Pt3Al [Fm-3m]
functional: EAM (force field)
volume: 15.5 Å³/atom

ordered In$_{0.25}$Ga$_{0.75}$P$_{0.5}$Sb$_{0.5}$ [No. 115], -2% biaxial strain parallel to (001)
functional: DFT-HSE06
strain normal to the (001) plane: 1.792 %

NbMo$_2$In$_9$ [No. 69]
functional: LDA (VWN)
net magnetic moment: 0.09 μB/atom

K$_2$BaS$_2$ [No. 139]
functional: DFT-HSE06
volume: 30.1 Å³/atom

BeCd$_2$S$_3$ [No. 164]
functional: r2SCAN+D3(BJ)-ATM
lowest optical phonon at the zone centre (negative if imaginary): -233.2 cm⁻¹
mean electronic relative permittivity: 8.093
long-wavelength refractive index (mean over directions): 2.845

YPt2Au3 [Imm2]
functional: DFT (LDA)
remark: doubtful: it includes the strain energy of another functional's geometry
formation energy: -0.58 eV/atom

ordered Ba$_{1.5}$Sr$_{0.5}$AuO$_2$I [No. 8]
functional: DFT-PBEsol
static dielectric constant: 9.1

TiRh$_2$Zn [No. 47]
functional: DFT-HSE06
density of states within about 0.2 eV of the Fermi level: 0.160 states/eV per atom
mean Fermi velocity: 4.000 10⁵ m/s
shear modulus (Hill average): 94.82 GPa
Young's modulus (Hill average): 246.1 GPa
Poisson's ratio (Hill average): 0.298
longitudinal speed of sound in a polycrystal: 5.878 km/s

WCo [Pmma]
functional: PET-MAD-S 1.6 (machine-learned potential)
remark: without LO-TO splitting
highest zone-center phonon frequency: 272 cm-1

ordered Ba$_{1.5}$Sr$_{0.5}$ZnS$_3$ [No. 8]
functional: DFT-r2SCAN
mean distance from the Zn site to its 6 nearest neighbours: 2.775 Å

Mg2LaCu2 [I4/mmm]
functional: PET-OMat-S (machine-learned potential)
bulk modulus: 54 GPa

TaNbAgCl$_{12}$ [No. 1]
functional: r2SCAN+D3(BJ)
density: 3.538 g/cm³
mean distance to the nearest neighbour: 2.360 Å
lattice constant a: 6.231 Å
lattice constant b: 6.551 Å
lattice constant c: 10.72 Å
mean distance from Ta to its 6 nearest neighbours: 2.366 Å

Kr [Pm-3n]
functional: rVV10
volume: 44.8 Å³/atom

RbAgO$_2$ [No. 47]
functional: N12
formation energy: -0.55 eV/atom

ordered In$_{0.6}$Ga$_{0.4}$P$_{0.4}$As$_{0.6}$ [No. 160]
functional: DFT-PBEsol
volume: 24.9 Å³/atom

SrAg$_2$S$_2$ [No. 164]
functional: SevenNet-0 (machine-learned potential)
remark: without LO-TO splitting
highest zone-center phonon frequency: 242 cm-1

ordered Zn$_{0.25}$Cd$_{0.5}$Hg$_{0.25}$S [No. 111]
functional: DFT (LDA)
volume: 22.9 Å³/atom

B$_3$PSb$_2$ [No. 156]
functional: DFT-r2SCAN
volume: 15.9 Å³/atom

V$_6$N [No. 162]
functional: HSE12s
density of states within about 0.2 eV of the Fermi level: 0.883 states/eV per atom

VNbCSn [No. 187]
functional: DFT-PBEsol
elastic constant C33: 277.9 GPa
elastic constant C44: 104.1 GPa
Poisson's ratio (Hill average): 0.277
longitudinal speed of sound in a polycrystal: 6.077 km/s
transverse speed of sound in a polycrystal: 3.374 km/s
elastic Debye temperature: 460.7 K

Pd$_7$Au [No. 225]
functional: HISS+SOC
calculated band gap: 0.00 eV

RhAsS [No. 198]
functional: PBEsol+DMFT
largest lasting moment of a d shell in the paramagnet: 0.034 μB
largest instantaneous moment of a d shell: 1.176 μB

ordered MgTe$_{0.5}$S$_{0.5}$ [No. 115]
functional: vdW-DF2
volume: 29.9 Å³/atom

SrMg$_4$ [No. 87]
functional: DFT-PBEsol
lowest optical phonon at the zone centre (negative if imaginary): 64.45 cm⁻¹